{"compound": "SrRhO₆I(112̄0) surface", "space_group": "P312", "system": "slab thickness = 5.2 Å", "method": "r2SCAN+rVV10", "calculated direct gap E_g,dir [eV]": 1.106}
{"compound": "Au₃In₃Sn", "space_group": "R3̄", "system": "Ge substituting for Sn, substituted fraction x = 1/4", "method": "r²SCAN", "a-axis length [Å]": 8.175, "lattice constant c [Å]": 17.28, "mean dopant-site bond length (CN = 6) [Å]": 2.775, "change in average atomic volume [%]": -1.550}
{"compound": "Hf₃Nb₃CoSb₂", "space_group": "P6̄2m", "method": "HSE12s", "cell volume per atom [Å³/atom]": 19}
{"compound": "Sc2SbSe", "space_group": "Pnma", "system": "(100) surface, 10.2 Å film", "method": "PBEsol", "work function [eV]": 4.2}
{"compound": "Y2PtTe", "space_group": "R3m", "method": "r²SCAN", "formation energy per atom [eV per atom]": -1.5}
{"compound": "MnNiP", "space_group": "P6̄2m", "method": "LDA", "D(E) averaged from about 0.4 eV below to about 0.4 eV above E_F [states/eV per atom]": 0.754, "spin polarization near the Fermi level [%]": -35.85, "maximum atom-resolved spin moment [μB]": 2.088}
{"compound": "V₂S₃", "space_group": "P1̄", "system": "Br substituting for S (site 2 of 3), substituted fraction x = 1/18", "method": "r²SCAN", "remark": "doubtful", "substitution energy [eV]": 0.1}
{"compound": "ThPtIn", "space_group": "P6̄2m", "system": "neutral Th vacancy, relative to the pure elements, supercell of 27 atoms", "method": "r²SCAN", "defect formation energy [eV]": 3.3}
{"compound": "MnP-type PtSi(110) surface", "system": "slab thickness = 7.6 Å", "method": "HSE06", "remark": "doubtful: it includes the strain energy of another functional's geometry", "surface energy γ [J m⁻²]": 1.6}
{"compound": "Ti₃Ni₂(101) surface", "space_group": "P4/mmm", "system": "slab thickness = 8.7 Å", "method": "PBEsol", "D(E) averaged from about 0.2 eV below to about 0.2 eV above E_F [states/eV per atom]": 1.239, "spin polarization near the Fermi level [%]": 3.50, "maximum atom-resolved spin moment [μB]": 0.901}
{"compound": "LaYGa₂", "space_group": "I4/mmm", "method": "LDA (VWN)", "D(E) averaged from about 0.4 eV below to about 0.4 eV above E_F [states/eV per atom]": 0.601}
{"compound": "HfCuGeSi(101) surface", "space_group": "P4/nmm", "system": "slab thickness = 10.3 Å", "method": "HSE06", "calculated bandgap energy [eV]": 0.0}